Computed values

compound, method, remark, result
amorphous Si92Zn8 oxide, r2SCAN with HSE06's shift, a learned potential made the glass, theoretical Tauc gap 6.33 eV; refractive index at 633 nm 1.486
amorphous Ge49Te51, r2SCAN with HSE06's shift, "a learned potential made the glass; this method failed a lab check: Tauc gap, between like materials", theoretical Tauc gap 0.346 eV
"non-crystalline boron zinc aluminum zirconium oxide (Zn/(B+Zn+Al+Zr) = 0.29, Al/(B+Zn+Al+Zr) = 0.24, Zr/(B+Zn+Al+Zr) = 0.09)", r2SCAN+rVV10, a learned potential made the glass, density 3.674 g/cm³; Young's modulus 87.8 GPa; mean coordination of the cations 4.16; mean bond length 1.790 Å; formation energy -2.59 eV/atom
amorphous Ga26Ge6Si6Se62, r2SCAN+rVV10, a learned potential made the glass, density 4.371 g/cm³; Young's modulus 25.8 GPa; mean coordination 3.01; mean bond length 2.409 Å; formation energy -0.490 eV/atom
"non-crystalline ZrLaAlON (26.2 at.% Zr, 11.1 at.% La, 2.4 at.% Al, 35.6 at.% O and 24.7 at.% N)", r2SCAN+rVV10, a learned potential made the glass, density 5.632 g/cm³; Young's modulus 123 GPa; mean coordination of the cations 5.92; mean bond length 2.250 Å; formation energy -2.80 eV/atom
amorphous Sb22S78, DFT-r2SCAN, a learned potential made the glass, static dielectric constant 12.5
"non-crystalline hafnium silicon aluminum niobium oxide (Si/(Hf+Si+Al+Nb) = 0.12, Al/(Hf+Si+Al+Nb) = 0.11, Nb/(Hf+Si+Al+Nb) = 0.08)", DFT-r2SCAN, a learned potential made the glass, static dielectric constant 15.4
non-crystalline germanium silicon oxide (Ge0.7Si0.3O2), r2SCAN with HSE06's shift, a learned potential made the glass, theoretical Tauc gap 5.24 eV; refractive index at 633 nm 1.596